First-principles data

Compound, Symmetry, System, Functional, Remark, Result
Ag2AlBS4, I-4, -, optB88-vdW, -, average electron effective mass 0.22 m0
Rh₆La₂BC, #225, on the lattice of Sm2Rh6BC, DFT (r2SCAN), without LO-TO splitting, top zone-centre optical mode 593 cm⁻¹
ZnSrC₂O₆, #148, +1.5% biaxial strain in the (10-10) plane, r2SCAN+D3(BJ), -, static relative permittivity 11.4
CuYS₂, #10, -, DFT (PBEsol), -, harmonic mean of the directional hole effective masses 0.446 m0; arithmetic mean of the Voigt and Reuss shear moduli 37.27 GPa; Young's modulus (Voigt–Reuss–Hill average) 95.83 GPa; isotropic Poisson ratio (VRH) 0.286; longitudinal wave speed c_L in a polycrystal 5.208 km s⁻¹